First-principles data

AM05 gives Ga₂AlN₃ in #156 a hole effective mass (harmonic mean over directions) of 0.472 m_e.